Calculated properties

Sc3AgAl3Ge2 (P-62m) | PET-OMat-S (machine-learned potential) | E_form -0.58 eV per atom